Computed values

H loss from AlH(CH3)2* to give Al(CH3)2* and H* on the Al-terminated (110) facet of Al3Ti already carrying 17.1 Al adatoms per nm², 1.4 nm² cell by rev-vdW-DF2 (remark: this method missed its lab check on clean surfaces' barriers) => activation barrier from the adsorbed reactant 0.44 eV, reverse activation barrier from the separately adsorbed products 0.26 eV, energy of the transition state relative to the gas-phase reactant -0.74 eV, energy of the transition state less that on the clean surface, both relative to the gas 0.36 eV
surface reaction CH2NH2* → CHNH2* + H* over η2-CuAl(001) (Al/Cu termination, b < c < a setting) by r2SCAN+rVV10//rev-vdW-DF2 (remark: the same calculation in rev-vdW-DF2 missed its lab check; a much lower path may exist) => activation barrier from the adsorbed reactant 1.86 eV